DFT results

BeV2O6 (P-1)
functional: r2SCAN+U
bulk modulus B: 28 GPa

trigonal Rb6Sn2O3Br4 (No. 164)
functional: r2SCAN+rVV10
bulk modulus B: 24 GPa

monoclinic Cu2Ti3O8 (No. 12)
functional: r2SCAN+U+rVV10
bulk modulus B: 150 GPa

rhombohedral Sr6Mg2As2Te5 (No. 166)
functional: r2SCAN+rVV10
bulk modulus B: 41 GPa